Ni3Ga4Al3 [Im-3m] was studied in PBEsol, quasi-harmonic to first order, where its average linear thermal expansion coefficient at 300 K (PBEsol) equals 12.0 ×10⁻⁶ K⁻¹, its average linear thermal expansion coefficient from 300 to 1000 K calculated with PBEsol equals 12.8 ×10⁻⁶ K⁻¹, its GGA-PBEsol mean Grüneisen coefficient at 300 K equals 1.60 and its PBEsol thermal pressure coefficient at 300 K equals 4.29 MPa/K.
Within PBEsol, quasi-harmonic to first order, Y2S3 [#167] is found to have an average linear thermal expansion coefficient at 300 K (PBEsol) of 5.9 ×10⁻⁶ K⁻¹, an average linear thermal expansion coefficient from 300 to 1000 K calculated with PBEsol of 6.4 ×10⁻⁶ K⁻¹ and a GGA-PBEsol mean Grüneisen coefficient at 300 K of 0.84.
Within PBEsol, quasi-harmonic to first order, LiLa3Bi5 [P63/mcm] is found to have an average linear thermal expansion coefficient at 300 K (PBEsol) of 19.6 ×10⁻⁶ K⁻¹, a GGA-PBEsol mean Grüneisen coefficient at 300 K of 2.13 and a PBEsol thermal pressure coefficient at 300 K of 3.00 MPa/K.
KSm2Hg2Tl [#123] was studied in PBEsol, quasi-harmonic to first order, where its average linear thermal expansion coefficient at 300 K (PBEsol) equals 19.3 ×10⁻⁶ K⁻¹, its GGA-PBEsol mean Grüneisen coefficient at 300 K equals 1.39 and its PBEsol thermal pressure coefficient at 300 K equals 2.01 MPa/K.
Within PBEsol, quasi-harmonic to first order, C14 Laves phase Na2Ba [#194] is found to have an average linear thermal expansion coefficient at 300 K (PBEsol) of 38.4 ×10⁻⁶ K⁻¹, a GGA-PBEsol mean Grüneisen coefficient at 300 K of 1.06 and a PBEsol thermal pressure coefficient at 300 K of 1.00 MPa/K.
Within PBEsol, quasi-harmonic to first order, Heusler ScNi2Ga is found to have an average linear thermal expansion coefficient at 300 K (PBEsol) of 14.3 ×10⁻⁶ K⁻¹, an average linear thermal expansion coefficient from 300 to 1000 K calculated with PBEsol of 15.0 ×10⁻⁶ K⁻¹ and a GGA-PBEsol mean Grüneisen coefficient at 300 K of 2.09.
Experimentally, MnWO4 (P2/c) has a linear thermal expansion coefficient of 7.7 10⁻⁶/K. MnWO4 [#13] was studied in PBEsol, quasi-harmonic to first order, where its average linear thermal expansion coefficient at 300 K (PBEsol) equals 8.6 ×10⁻⁶ K⁻¹, its average linear thermal expansion coefficient from 300 to 1000 K calculated with PBEsol equals 9.6 ×10⁻⁶ K⁻¹, its GGA-PBEsol mean Grüneisen coefficient at 300 K equals 1.17 and its PBEsol thermal pressure coefficient at 300 K equals 3.33 MPa/K.
PrRhTl4Pb [P4/mmm] was studied in PBEsol, quasi-harmonic to first order, where its average linear thermal expansion coefficient at 300 K (PBEsol) equals 17.0 ×10⁻⁶ K⁻¹, its average linear thermal expansion coefficient from 300 to 1000 K calculated with PBEsol equals 17.3 ×10⁻⁶ K⁻¹, its GGA-PBEsol mean Grüneisen coefficient at 300 K equals 2.05 and its PBEsol thermal pressure coefficient at 300 K equals 3.36 MPa/K.
Within PBEsol, quasi-harmonic to first order, Th2MoC2 [#139] is found to have an average linear thermal expansion coefficient at 300 K (PBEsol) of 4.1 ×10⁻⁶ K⁻¹, an average linear thermal expansion coefficient from 300 to 1000 K calculated with PBEsol of 4.4 ×10⁻⁶ K⁻¹ and a GGA-PBEsol mean Grüneisen coefficient at 300 K of 0.84.
Within PBEsol, quasi-harmonic to first order, Dy2Cu2As [#194] is found to have an average linear thermal expansion coefficient at 300 K (PBEsol) of 10.0 ×10⁻⁶ K⁻¹, an average linear thermal expansion coefficient from 300 to 1000 K calculated with PBEsol of 10.4 ×10⁻⁶ K⁻¹, a GGA-PBEsol mean Grüneisen coefficient at 300 K of 1.32 and a PBEsol thermal pressure coefficient at 300 K of 2.65 MPa/K.
DyRhBi [#216] was studied in PBEsol, quasi-harmonic to first order, where its average linear thermal expansion coefficient at 300 K (PBEsol) equals 10.8 ×10⁻⁶ K⁻¹, its average linear thermal expansion coefficient from 300 to 1000 K calculated with PBEsol equals 11.0 ×10⁻⁶ K⁻¹, its GGA-PBEsol mean Grüneisen coefficient at 300 K equals 1.82 and its PBEsol thermal pressure coefficient at 300 K equals 3.21 MPa/K.
Within PBEsol, quasi-harmonic to first order, TaNb4Sb2Te2 [#12] is found to have an average linear thermal expansion coefficient at 300 K (PBEsol) of 8.4 ×10⁻⁶ K⁻¹, an average linear thermal expansion coefficient from 300 to 1000 K calculated with PBEsol of 8.8 ×10⁻⁶ K⁻¹, a GGA-PBEsol mean Grüneisen coefficient at 300 K of 1.38 and a PBEsol thermal pressure coefficient at 300 K of 2.62 MPa/K.
SrCaPb [#62] was studied in PBEsol, quasi-harmonic to first order, where its average linear thermal expansion coefficient at 300 K (PBEsol) equals 17.4 ×10⁻⁶ K⁻¹, its average linear thermal expansion coefficient from 300 to 1000 K calculated with PBEsol equals 17.7 ×10⁻⁶ K⁻¹, its GGA-PBEsol mean Grüneisen coefficient at 300 K equals 1.28 and its PBEsol thermal pressure coefficient at 300 K equals 1.50 MPa/K.
Within PBEsol, quasi-harmonic to first order, LiHgCd2 [Cmcm] is found to have an average linear thermal expansion coefficient at 300 K (PBEsol) of 29.9 ×10⁻⁶ K⁻¹ and a GGA-PBEsol mean Grüneisen coefficient at 300 K of 2.21.
Within PBEsol, quasi-harmonic to first order, AgZn3 [#194] is found to have an average linear thermal expansion coefficient at 300 K (PBEsol) of 22.3 ×10⁻⁶ K⁻¹ and a GGA-PBEsol mean Grüneisen coefficient at 300 K of 2.48.
LuNbC2 [#166] was studied in PBEsol, quasi-harmonic to first order, where its average linear thermal expansion coefficient at 300 K (PBEsol) equals 6.9 ×10⁻⁶ K⁻¹, its average linear thermal expansion coefficient from 300 to 1000 K calculated with PBEsol equals 8.1 ×10⁻⁶ K⁻¹, its GGA-PBEsol mean Grüneisen coefficient at 300 K equals 1.79 and its PBEsol thermal pressure coefficient at 300 K equals 4.63 MPa/K.
MoH2 [#186] was studied in PBEsol, quasi-harmonic to first order, where its average linear thermal expansion coefficient at 300 K (PBEsol) equals 5.3 ×10⁻⁶ K⁻¹, its average linear thermal expansion coefficient from 300 to 1000 K calculated with PBEsol equals 8.2 ×10⁻⁶ K⁻¹ and its GGA-PBEsol mean Grüneisen coefficient at 300 K equals 1.27.
Within PBEsol, quasi-harmonic to first order, ScNbGaC [#187] is found to have an average linear thermal expansion coefficient at 300 K (PBEsol) of 7.1 ×10⁻⁶ K⁻¹, an average linear thermal expansion coefficient from 300 to 1000 K calculated with PBEsol of 7.8 ×10⁻⁶ K⁻¹ and a GGA-PBEsol mean Grüneisen coefficient at 300 K of 1.26.
Within PBEsol, quasi-harmonic to first order, ScNiC2 [#129] is found to have an average linear thermal expansion coefficient at 300 K (PBEsol) of 9.0 ×10⁻⁶ K⁻¹, an average linear thermal expansion coefficient from 300 to 1000 K calculated with PBEsol of 10.5 ×10⁻⁶ K⁻¹ and a GGA-PBEsol mean Grüneisen coefficient at 300 K of 1.68.
Within PBEsol, quasi-harmonic to first order, MgPd6PbB [F-43m] is found to have an average linear thermal expansion coefficient at 300 K (PBEsol) of 12.1 ×10⁻⁶ K⁻¹, an average linear thermal expansion coefficient from 300 to 1000 K calculated with PBEsol of 12.8 ×10⁻⁶ K⁻¹, a GGA-PBEsol mean Grüneisen coefficient at 300 K of 2.20 and a PBEsol thermal pressure coefficient at 300 K of 5.63 MPa/K.
Within PBEsol, quasi-harmonic to first order, TmTl6 [#225] is found to have an average linear thermal expansion coefficient at 300 K (PBEsol) of 19.9 ×10⁻⁶ K⁻¹, a GGA-PBEsol mean Grüneisen coefficient at 300 K of 1.73 and a PBEsol thermal pressure coefficient at 300 K of 2.53 MPa/K.
Zr3As [#62] was studied in PBEsol, quasi-harmonic to first order, where its average linear thermal expansion coefficient at 300 K (PBEsol) equals 7.4 ×10⁻⁶ K⁻¹, its average linear thermal expansion coefficient from 300 to 1000 K calculated with PBEsol equals 7.9 ×10⁻⁶ K⁻¹, its GGA-PBEsol mean Grüneisen coefficient at 300 K equals 1.37 and its PBEsol thermal pressure coefficient at 300 K equals 2.71 MPa/K.
Within PBEsol, quasi-harmonic to first order, YCuSi [#194] is found to have an average linear thermal expansion coefficient at 300 K (PBEsol) of 8.9 ×10⁻⁶ K⁻¹, an average linear thermal expansion coefficient from 300 to 1000 K calculated with PBEsol of 9.6 ×10⁻⁶ K⁻¹ and a GGA-PBEsol mean Grüneisen coefficient at 300 K of 1.19.
Within PBEsol, quasi-harmonic to first order, NbNiB2 [#62] is found to have an average linear thermal expansion coefficient at 300 K (PBEsol) of 6.2 ×10⁻⁶ K⁻¹, an average linear thermal expansion coefficient from 300 to 1000 K calculated with PBEsol of 7.8 ×10⁻⁶ K⁻¹, a GGA-PBEsol mean Grüneisen coefficient at 300 K of 1.65 and a PBEsol thermal pressure coefficient at 300 K of 5.28 MPa/K.